Calculated properties

| formula | symmetry | case | method | result |
|---|---|---|---|---|
| BiIn2Sr | - | (100) thin film, around 10 Å in thickness, indices relative to the ordered structure's axes, outermost In exchanged for Ga | PBEsol | mean nearest-neighbour distance 2.986 angstrom; thickness t measured between outermost atomic centres 7.570 angstrom; minimum distance d_min from a substitution site to any atom in the rest of the slab 2.793 angstrom |
| MgSe2Zn | #26 | - | LDA | calculated widest band gap in the vicinity of the Fermi level 1.860 eV; calculated energy separation between the highest filled and lowest empty states 1.860 eV |